With WC, we obtain for HgCd<sub>2</sub>BeTe<sub>4</sub> [I-42m, tetragonal] (remark: doubtful: it includes the strain energy of another functional's geometry) a ΔE<sub>mix</sub> vs. I-42m BeCd<sub>3</sub>Te<sub>4</sub> and I-42m BeHg<sub>3</sub>Te<sub>4</sub> of 0.436 meV atom⁻¹.